Calculations on SiCl* → Cl* + Si* on Ni/Si-terminated NiSi(111) with rev-vdW-DF2 yield a Si-Cl distance in the transition state (breaking bond) of 2.78 Å, a magnitude of the transition state's imaginary frequency (rigid slab) of 32 cm-1, a net Bader charge on the adsorbate in the transition state of -0.65 e and a zero-point correction to the forward barrier of -0.01 eV.